Crystal; Symmetry; System; Functional; Remark; Result
GaAlBP3; Imm2; -; DFT (r2SCAN); -; "density 3.213 g/cm³; mean distance to the nearest neighbour 2.203 Å; lattice constant a 3.599 Å; lattice constant b 3.617 Å; lattice constant c 15.92 Å; mean distance from the Ga site to its 4 nearest neighbours 2.310 Å"
GePdS2Se; #12; biaxially strained by +0.75% in the (010) plane; r2SCAN+rVV10; -; volume 23 Å³ per atom
Bi2SbTe4; #74; -; DFT (r2SCAN); -; volume 35 Å³ per atom
Br3H4MnN; #173; -; PBEsol+DMFT; not the ground state; "largest lasting moment of a d shell in the paramagnet 4.865 μB; largest instantaneous moment of a d shell 4.878 μB"
PSSe2Y4; #10; -; DFT (PBEsol); -; "reflectance at 589 nm 23.95 %; refractive index at 589 nm 1.361; extinction coefficient at 589 nm 1.259; refractive index at 193 nm 2.055; extinction coefficient at 193 nm 1.995"
Ag2LiSe2Tl; #164; -; DFT (PBEsol); -; volume 22 Å³ per atom
Cs2ZnClI3; Immm; -; hybrid DFT (HSE06); -; formation energy -1.4 eV per atom
Hf2TaZrS8; P3m1; -; rVV10; -; "elastic constant C33 46.01 GPa; elastic constant C44 11.17 GPa; Poisson's ratio (Hill average) 0.238"
CsSbSn; #186; -; vdW-DF-C09; -; "elastic constant C13 15.77 GPa; elastic constant C33 41.00 GPa; elastic constant C44 17.59 GPa; Poisson's ratio (Hill average) 0.264; longitudinal speed of sound in a polycrystal 2.898 km/s; transverse speed of sound in a polycrystal 1.641 km/s"
Co2GePdSi2; #123; at 3 gigapascals; DFT (PBEsol); -; "density of states within about 0.2 eV of the Fermi level 0.654 states/eV per atom; spin polarisation near the Fermi level -35.32 %; largest spin moment on one atom 0.486 μB"
FeTi3; #194; -; optPBE-vdW; doubtful: it includes the strain energy of another functional's geometry; formation energy 0.0 eV per atom
CdF3Na; #221; -; hybrid DFT (HSE06); doubtful; hole mass (harmonic mean over directions) 0.975 m_e